[PET-OMat-S (machine-learned potential)] NiMoGe (Pnma): elastic Debye temperature = 393.4 K